{"formula": "Ru₂MnSb", "sg": "#225", "xc": "HSE06 hybrid DFT", "average volume per atom [Å³ per atom]": 15}
{"formula": "Pd₃Fe", "sg": "#139", "xc": "r2SCAN meta-GGA", "min. optical phonon freq. at Γ (imag. as negative) [cm-1]": 137.1}
{"formula": "NaCl-type terbium monotelluride", "case": "(110) plane strained biaxially by -2%", "xc": "DFT (PBEsol)", "remark": "doubtful: the cells may be in different spin or electronic states, so their differences needn't come from the stated change", "DOS within ~0.2 eV of EF [states/eV per atom]": 3.659, "mean Fermi velocity ⟨vF⟩ [10⁵ m/s]": 0.883, "DOS spin polarization near EF [%]": -89.51, "maximum site-projected spin moment [μB]": 5.520, "E_strain [meV atom⁻¹]": -7.062}
{"formula": "Co₅Ca", "sg": "#191", "xc": "DFT (PBEsol)", "DOS within ~0.2 eV of EF [states/eV per atom]": 1.512, "DOS spin polarization near EF [%]": -82.13, "Hill shear modulus [GPa]": 55.59, "VRH-averaged elastic modulus E [GPa]": 148.0, "elastic tensor component C11 [GPa]": 196.7, "elastic tensor component C12 [GPa]": 98.28}